DFT results

- InGeP [P63mc]: DFT (r2SCAN) formation energy 0.08 eV per atom